Formula, Space group, Case, Method, Remark, Result, expt.
rutile (titanium dioxide), -, "neutral Ti vacancy, 24-atom cell, O-rich", DFT-PBEsol, doubtful, defect formation enthalpy ΔH_f 5.66 eV, -
wurtzite MgTe, P63mc, "(11-20) surface, 9.2 Å film", DFT-PBE, -, calculated VBM–CBM gap 2.66 eV, "bulk MgTe (β, wurtzite, P63mc): band gap 3.49 eV (direct)"
CsCl-type LuAu, -, "(110) facet, 5.0 Å film", DFT-PBE, -, density of states within about 0.2 eV of the Fermi energy 0.629 states/eV per atom, -
ZnCuSn6O8, I4mm, -, r²SCAN+rVV10, -, magnetic moment 0.06 μB per atom, -
ordered Ge0.5Si0.5O2, "C2, no. 5", -, DFT-PBEsol, -, volume per atom 16.7 Å³/atom, -
strontium telluride, -, "slab model of the (110) surface, about 9 Å thick", DFT-PBE, -, ionization potential 4.22 eV, -
Al2B3N5, "C2, no. 5", "(100) facet, 12.5 Å film", DFT-PBE, -, electron affinity (EA) 2.07 eV, -
GeSb2Se4, "R-3m, no. 166", "neutral Ge self-interstitial, under +1.5% of biaxial strain in the (0001) plane (on the ordered crystal's own axes), 28-atom cell", DFT-r2SCAN, -, density of states within about 0.4 eV of the Fermi energy 0.390 states/eV per atom, -
Fe4CoNi3, "Cmmm, no. 65", -, PET-OMat-S (machine-learned potential), -, bulk modulus 160 GPa, -
TiBr2Cl2, "P2, no. 3", -, DFT-PBE, -, calculated VBM–CBM gap 1.71 eV, -
lead bromide, "P3m1, no. 156", "neutral Pb self-interstitial, 36-atom cell", r²SCAN+rVV10, -, largest displacement of a host atom 1.217 angstrom, -
SrCa2F6, "Immm, no. 71", "(110) facet, 6.5 Å film", PBE+D3(BJ), -, ionization potential 7.80 eV, -